Calculated properties

At the r²SCAN+rVV10 level, a (110)-oriented surface of SrAgO2 in C2/m (thickness t = 14.3 Å) shows an electron work function of 5.41 eV.

According to HSE06, a (110)-oriented surface of MgRhPdZn in F-43m (thickness t = 4.3 Å) has an electron work function of 4.17 eV.

At the PBEsol level, a film, in (001) orientation, of SrGe (ca. 10 Å thick, outermost strontium exchanged for yttrium) shows an electron work function of 3.33 eV.

According to MS1, the (11-20) surface of NiAuAgIn2 in P3m1 (8.8 Å film) has an electron work function of 4.40 eV.

At the PBEsol level, a (101)-oriented surface of ordered Mg0.2Zn0.8Zr in P4/mmm (thickness t = 13.0 Å) shows an electron work function of 3.92 eV.

At the LDA level, a (0001) film of Ti6Bi2N (about 14 Å thick (on the ordered crystal's own axes)) shows an electron work function of 4.16 eV.

At the HSE06 level, a (110)-oriented surface of LaPtGeSi in P21/m (thickness t = 9.0 Å) shows an electron work function of 3.62 eV.

At the r2SCAN level, a film, in (001) orientation, of Fe2Pt (ca. 11 Å thick, outermost iron exchanged for cobalt) shows an electron work function of 4.65 eV.